DFT results

Within DFT (r2SCAN), a Pb substitutional on Sc (Pb_Sc) in bixbyite Sc2O3 (on the 8a site with 6 O neighbours at a mean 2.12 Å) is found to have a nearest-neighbor Pb-O distance (charge state +1) of 2.15 angstrom and an off-center displacement of Pb (charge state +1) of 0.00 angstrom.
A Pb substitutional on Li (Pb_Li) in ferroelectric LiTaO3 (R3c) was studied in DD-RSH-CAM (remark: this charge state isn't settled), where its nearest-neighbor Pb-O distance (charge state +3) equals 2.08 angstrom, its off-center displacement of Pb (charge state +3) equals 0.04 angstrom, its nearest-neighbor Pb-O distance (charge state +1) equals 2.32 angstrom and its off-center displacement of Pb (charge state +1) equals 0.41 angstrom.
Pb on Dy's site in Dy2O3 (Ia-3) (on the 8a site with 6 O neighbours at a mean 2.28 Å) was studied in DD-RSH-CAM, where its nearest-neighbor Pb-O distance (charge state +1) equals 2.16 angstrom, its off-center displacement of Pb (charge state +1) equals 0.00 angstrom, its nearest-neighbor Pb-O distance (charge state -1) equals 2.46 angstrom, its off-center displacement of Pb (charge state -1) equals 0.00 angstrom, its nearest-neighbor Pb-O distance (charge state -2) equals 2.47 angstrom and its off-center displacement of Pb (charge state -2) equals 0.33 angstrom.